DFT results

According to HSE, zirconium at the lithium position in ferroelectric lithium tantalate (R3c) (remark: less sure for a partly filled d or f shell; the host's gap is unsure) has a (3+/+) level's depth below the conduction band minimum of 0.50 eV. At the RPBE level, Mn diffusion along the coincidence interface of Cu(111) with bcc Ta(110) (14:10 surface unit cells, twist angle 10.2°, in-plane strain in Ta of 3.1% and -2.7%) (remark: the same calculation in r2SCAN missed its lab check; an idealized interface; may depend on the cell's width) shows a Q along [$\bar{1}$01] (formation + migration) of 1.49 eV, a Q along [1$\bar{2}$1] (formation + migration) of 1.49 eV, a minimum activation energy over directions, referenced to bulk diffusion of -0.16 eV and an E$_{a}$,gb(min) − E$_{a}$,bulk + ΔE$_{seg}$ of -0.27 eV.